DFT results

ZnCoSe2 in I-42d | r2SCAN+rVV10 | V/N: 22 A^3/atom
GaVO4 in I-43d | r²SCAN | net magnetization: 0.0 Bohr magnetons per atom
Fe2Ge in Pbcm | r²SCAN | highest magnetic moment on any atom: 2.79 Bohr magnetons | magnetic polarization J: 1.53 T | unsigned degree of spin polarisation at EF: 58 % | E(lowest non-FM order) − E(FM): 26 meV per magnetic atom
AlV(P2O7)2 in P21/c | r2SCAN+rVV10 | mass density: 3.05 g/cm^3 | energy relative to competing phases: 20 meV atom⁻¹ | cohesive energy: 5.65 eV atom⁻¹
Ba4Al6O13 in R32, rhombohedral | HSE | calculated band-gap energy: 5.1 eV
NiBO3 in R-3, rhombohedral | r2SCAN+U | V/N: 8 A^3/atom
Sc10C3O8 in R-3m, rhombohedral, face: (1 0 13) | r²SCAN | surface energy weighted by Wulff facet area fractions: 0.61 J m-2 | fractional area of the dominant set of symmetry-equivalent faces on the Wulff polyhedron: 69 % | flatness of the crystal's equilibrium form: 4.66 | particle elongation (Gibbs–Wulff construction): 1 | sphericity of the equilibrium crystal shape: 0.61 | energy of formation for a particle 5 nanometres in size: -2.615 eV atom⁻¹
Mg5TeSe3S in R3m, rhombohedral | HSE06+D3 | V/N: 20 A^3/atom
Pt19Ag6Au5B4 in Pm, monoclinic, (001) facet, slab: large | the study of adsorption in BEEF-vdW (on RPBE's structures) | σ_BEEF-vdW(ΔE_ads(C)): 0.37 eV | standard deviation σ_BEEF of the binding energy of adsorbed CH3: 0.15 eV | BEEF-vdW ensemble uncertainty in the adsorption energy difference between C and CH3: 0.37 eV
YAlN2 in I-42d, tetragonal | r²SCAN | V/N: 13 A^3/atom
RbLiO in I41/acd, tetragonal | HSE | ΔEf: -1.4 eV atom⁻¹
Cd7Sb2Te4 in C2/c, monoclinic, (106) facet | r2SCAN+rVV10 | E_vac − E_VBM: 5.0 eV
LiAl2SbTe2 in Cmc21 | HSE | calculated band-gap energy: 2.2 eV
MgNiSc2Te4 in Fd-3m | r2SCAN+rVV10 | mass density: 4.95 g/cm^3 | energy relative to competing phases: 140 meV atom⁻¹ | cohesive energy: 4.16 eV atom⁻¹ | DOS at the Fermi level: 0.14 per eV per atom
Na2LuBiTe4 in P2/m, monoclinic | r2SCAN+rVV10 | bulk elastic modulus: 34 GPa
AcRh2Ge in Cmcm, orthorhombic | r²SCAN | V/N: 21 A^3/atom